1. Sc2ZrO5 [P-1]: r2SCAN meta-GGA calculated E_g 4.30 eV
2. IrPSe [Pmn21]: r2SCAN+rVV10 calculated E_g 0.96 eV
3. KLi2BN2 [I4/mmm]: HSE06 hybrid DFT calculated E_g 4.45 eV
4. RuPtIn2Sn2 [R-3m]: r2SCAN meta-GGA calculated E_g 0.00 eV